{"formula": "gas-phase MoO2I2 + (CH3)3CNH2 ⟶ MoO2((CH3)3CNH)I + HI", "xc": "ωB97X-D3(BJ)", "Mo-I distance (reacting bond in the first reactant) [Å]": 2.57, "Mo-I Mayer bond order (reacting bond in the first reactant)": 1.12, "Hirshfeld charge on the Mo in the first reactant [e]": 0.75, "H-N distance (reacting bond in the second reactant) [Å]": 1.02, "H-N Mayer bond order (reacting bond in the second reactant)": 0.99}